According to r2SCAN ΔSCF, an O atom (neighbours Ga at 1.86 Å (which has 4 O), Ga at 1.89 Å (4 O), Zn at 1.97 Å (4 O)) in amorphous ternary oxide containing gallium and zinc in a mole ratio of 1 to 1 (defect-free, quenched sample 8) (remark: not checked against measurements; a learned potential made the glass) has an oxygen 1s core-level binding energy minus its mean value in the film without defects of 0.39 eV.

At the PBEsol level, the band of the O-H stretch of hydrogen-bonded OH bonded to Si (one mode per cell) at the reacting site before the step O-MoCl4* + N2H4 → O-MoCl3(NHNH2)* + HCl (earlier: MoCl5 binds at O-H and loses Cl as HCl) on hydroxylated (101) face of α-cristobalite SiO2 with 4.9 OH nm⁻² present as single silanols (1.6 nm² cell) shows a bond length averaged over the stretching bonds of 0.985 Å.

At the BEEF-vdW on rescaled rev-vdW-DF2 geometries level, a substitutional palladium impurity on a host site 4.0 Å below the stepped (321) face of molybdenum (remark: the same calculation in rev-vdW-DF2 missed its lab check on pure metals) shows a substitution energy of Pd for Mo relative to bulk Pd and bulk Mo of 0.89 eV.

According to HISS, the hydrogen interstitial (H_i) in the vicinity of the Al2O3–4H-SiC(0001) interface (2.4 Å into the amorphous Al2O3 from interface 2, the C face, (000-1), of 4H-SiC against Al2O3, bonded to 1 O at charge +1, bonded to 2 Al at charge -1) (remark: one site in one model; one charge is only metastable; the H stays a proton, with its electrons on the stack's own atoms; its depth differs with its charge; the same calculation in HSE06 missed its lab check) has a thermodynamic transition level ε(+1/0) relative to the 4H-SiC valence band maximum of 4.33 eV and a thermodynamic transition level ε(0/-1) relative to the 4H-SiC valence band maximum of -0.01 eV.

At the DD-r2SCAN level, carbon substituting for oxygen (CO) in α-Al2O3 (R-3c, #167) (net spin 0 μB at charge +2 and 1 μB at charge +1) (remark: it has rearranged away from the named sites; a lower electronic state was found; one charge is never the lowest (negative U); such values missed their lab check) shows an emission bandwidth at 0 K for electron capture by a center of charge +2 of 0.99 eV and an emission linewidth at 0 K for hole capture by the +1 charge state of 0.65 eV.

At the RPBE//rev-vdW-DF2 level, the reaction SiH2Cl2* → SiHCl2* + H* on Si-terminated NbSi2(10-12) precovered with 7.8 CH3O per nm² (1.53 nm² cell) (remark: the surface itself rearranges; an adsorbed state may be short-lived; it may split as it lands; the saddle has no imaginary mode on a rigid slab; the layer rearranges into a higher form than its reference, and a lower one may exist; the reactant is unbound in this method, so this means little) shows a transition-state energy relative to the adsorbed reactant of 2.77 eV.

According to HISS, zinc substituting for indium (ZnIn) in bixbyite In2O3 (Ia-3, #206) (on the In site with 6 O neighbours at a mean 2.19 Å, net spin 2 μB at charge +1 and 1 μB at charge 0) (remark: the same atoms are lower as another defect; such values missed their lab check) has a vertical emission energy for recombination of a conduction band electron with the defect in charge state +1 of 1.18 eV.

According to r2SCAN-D4/SMD//B3LYP-D4, Ge-Ge bond cleavage in GeH(OH)2-GeH3 (a cluster model of germanium) by NH2O⁻ in aqueous solution (3 further explicit waters, etchant at 1 mol/L, associative path) (remark: this method missed its lab check; the change with temperature is unreliable; ωB97M-V's barriers for Ge and SiGe are far above those from measured etch rates) has a base-10 logarithm of the per-bond Eyring rate in s⁻¹ at 80 °C and an etchant concentration of 1 mol L⁻¹ of 1.7.

According to HSE06 on r2SCAN geometries, a Ga atom (bonded to 4 O at 1.80 to 1.86 Å) in amorphous Ga-Zn oxide (Ga:Zn = 1:2) (defect-free, quenched sample 7) (remark: such values missed their lab check; a learned potential made the glass) has a ⁷¹Ga quadrupolar coupling constant C_Q of 14.6 MHz.

According to LAK with a full core hole on r2SCAN geometries, an O atom (neighbours Zn at 1.93 Å (which has 4 O), In at 2.12 Å (6 O), In at 2.15 Å (6 O), Zn at 2.16 Å (5 O)) in amorphous ternary oxide containing indium and zinc in a mole ratio of 5 to 1 (defect-free, quenched sample 7, 1 eV broadening, energy scale calibrated to ZnO's measured peak) (remark: not checked against measurements; a learned potential made the glass) has a σ_peak (O K-edge absorption, 1st of 3 peaks) of 0.93 Mb, a σ_peak (O K-edge, 2nd of 3 peaks) of 0.70 Mb and an absolute height of the 3rd of 3 oxygen K-edge absorption peaks of 0.71 Mb.

According to r2SCAN molecular dynamics, the recoil ejection of SiF3 from the surface of H-terminated Si(111) (one H per surface Si) after addition of 5.2 HF per nm² (kick along the outward normal to the group SiF3 as a whole, which has 1 Si-Si bond to the surface and whose Si lies 1.13 Å below the highest atom, 1.15 nm² cell at 0 K, one trajectory after a recoil of 6.271 eV, the departing fragment being the kicked atoms with any ligands that hung on them, less any that have broken away) has an E_⊥ of the departing fragment at 14.8 fs of 5.87 eV, an E_⊥ of the departing fragment at 28.3 fs of 5.08 eV, an E_⊥ of the departing fragment at 43.3 fs of 4.12 eV, an E_⊥ of the departing fragment at 61.3 fs of 3.04 eV, an E_⊥ of the departing fragment at 82.3 fs of 1.97 eV and an E_⊥ of the departing fragment at 109.3 fs of 1.00 eV.

At the r2SCAN+rVV10//rev-vdW-DF2 level, the reaction CCH2NH2* → CCHNH2* + H* on Co/Si-terminated CoSi2(110) (remark: not checked against measurements) shows a reaction energy relative to isolated adsorbed species, without coadsorbate interactions of 0.29 eV.

According to HSE06 on r2SCAN geometries, a Zn atom (bonded to 4 O; 3.63 Å from the defect) at an O vacancy with one H 3.5 Å away (charge -1; as H on metal; the missing O was bonded to 2 Ga and 1 Zn; the metals nearest to the vacant site are Ga at 1.3 Å, Ga at 1.8 Å, Zn at 2.1 Å, Ga at 3.2 Å and Ga at 3.5 Å) in amorphous Ga-Zn oxide (Ga:Zn = 2:1) (remark: such values missed their lab check; a learned potential made the glass; metals trap two of the electrons; the sign means little, as η is near 1) has a C_Q (e²qQ/h) of ⁶⁷Zn of -21.6 MHz.

At the HSE06 level, an O vacancy near the interface of SiO2 on the polar faces of Al0.25Ga0.75N (1.4 Å into the amorphous SiO2 from interface 2, the N face, (000-1), of Al0.25Ga0.75N against SiO2, at a site bonded to 2 Si) (remark: one site in one model; not converged with the cell's size; this method missed its lab check) shows an effective electron correlation energy, U_eff, of the defect in charge state +1 of -1.14 eV.

At the PBEsol level, an α-In2Se3-type monolayer of AlInTe3 (Te-Al-Te-In-Te from the bottom) (the polar form is the one with its fourfold metal below, in a form with sixfold metals and the middle anion off-centre, on its own relaxed lattice) (remark: not checked against measurements; the gap closes away from the polar form, so it's sensitive to the k-mesh) shows a ΔE relative to the polar phase of -35.86 meV per 5-atom cell.

According to r2SCAN+rVV10 on rev-vdW-DF2 geometries, an ordered monolayer of the alkyne C12H5F17 (Ge-H* + R-C≡CH → Ge-CH=CHR*, R = 1H,1H,2H,2H-perfluorodecyl) on Ge(111), with one H on each top Ge atom (remark: not checked against measurements; a small difference, which magnifies errors) has an incremental reaction energy per added molecule (2.41 → 2.89 nm⁻², negative if exothermic) of -3.8 eV and an incremental reaction energy per added molecule (2.89 → 3.61 nm⁻², negative if exothermic) of -2.7 eV.

According to PW6B95-D3(BJ)//ωB97X-D3(BJ), the reactant complex of the gas-phase protolysis In(CH3O)2F + CH3OH → In(CH3O)3 + HF (singlet) (remark: not checked against measurements) has a H(298 K) − ΣH(free reactants, 298 K) of -77.2 kJ/mol.

At the r2SCAN level, an O atom (bonded to 3 Ga; 2.53 Å from the defect) at interstitial H (charge -1; as a hydroxyl; nearest metals Ga at 2.3 Å, Ga at 2.4 Å, Ga at 2.6 Å, Ga at 2.7 Å and Zn at 3.1 Å) in amorphous ternary oxide containing gallium and zinc in a mole ratio of 5 to 1 (remark: such values missed their lab check; a learned potential made the glass; metals trap two of the electrons) shows a ¹⁷O quadrupole coupling constant (C_Q) of 5.57 MHz and an asymmetry η_Q of the quadrupole coupling tensor of 0.22.

According to DD-r2SCAN, a chlorine–arsenic defect pair (ClC–AsSi) in 4H-SiC (on the hexagonal site of C and the hexagonal site of Si, net spin 0 μB at charge 0 and 1 μB at charge -1) (remark: a lower electronic state was found; depends on the cell's size; the carrier changes its orbital on the way; such barriers missed their lab check, and real ones can be far lower) has a non-radiative electron-capture barrier by Marcus theory, starting from charge state 0 of 0.04 eV.

At the HSE06 level, Si substituting for C near the SiO2/4H-SiC interfaces on the (0001) and (000-1) faces, model 3 (5.8 Å into the 4H-SiC from interface 2, the C face, (000-1), of 4H-SiC against SiO2, at a site bonded to 4 Si) (remark: one site in one model; this method missed its lab check) shows a thermodynamic transition level ε(+1/0) relative to the 4H-SiC valence band maximum of 0.33 eV, a +1/0 defect level measured down from the conduction-band bottom of 4H-SiC of 2.81 eV, a +1/0 trap level above the valence band edge of amorphous SiO2 of 3.05 eV and a separation between the amorphous SiO2 conduction-band edge and the +1/0 trap level, E_C − E_t of 4.42 eV.

According to r2SCAN+rVV10 on rev-vdW-DF2 geometries, an ordered monolayer of the phosphonic acid C10H6F17O3P (R-PO(OH)2 → RPO3H* + ½ H2, R = 1H,1H,2H,2H-perfluorodecyl) on pristine Ir(111) (2.24 molecules per nm², 1 per cell) (remark: not checked against measurements) has a work function of the surface without the monolayer of 5.64 eV.

According to G0W0@ωB97X-D3(BJ)//ωB97X-D3(BJ), gaseous IrFCl (name: chlorofluoroiridium) (remark: not checked against measurements) has a vertical ionization energy from occupied level 1 (counted from the HOMO, degenerate levels as one) of 10.0 eV, a vertical ionization energy from occupied level 2 (counted from the HOMO, degenerate levels as one) of 11.1 eV, a vertical ionization energy from occupied level 3 (counted from the HOMO, degenerate levels as one) of 11.2 eV, a vertical ionization energy from occupied level 4 (counted from the HOMO, degenerate levels as one) of 11.3 eV, a vertical ionization energy from occupied level 5 (counted from the HOMO, degenerate levels as one) of 12.5 eV and a vertical ionization energy from occupied level 6 (counted from the HOMO, degenerate levels as one) of 12.7 eV.

At the optB88-vdW on rev-vdW-DF2 geometries level, an ordered monolayer of the thiol C12H10S (R-SH → RS* + ½ H2, R = biphenyl-4-yl) on bare RuAl(110) (3.19 molecules per nm², 2 per cell) (remark: not checked against measurements; r2SCAN+rVV10's magnetism here may be an artefact; a ring has leant over, and binds through its carbons) shows a reaction energy per molecule relative to the uncoated surface and gas-phase molecules (negative = favorable) of -2.92 eV.

According to r2SCAN+rVV10, the Rh(111) surface carrying 4.0 adsorbed fluorine atoms per nm², with no termination before adsorption (0.75 nm² cell) (remark: r2SCAN+rVV10's magnetism here may be an artefact) has an avg. Bader partial charge prior to modification, surface Rh binding 1 added F of -0.05 e, a mean Bader charge of surface Rh bonded to 1 added F, after modification of 0.16 e, an initial mean bond distance to back-bonded Rh neighbours, intact bonds, for surface Rh that takes up 1 added F of 2.668 Å and a mean bond distance from surface Rh carrying 1 added F to its back-bonded Rh neighbours, intact bonds, after modification of 2.668 Å.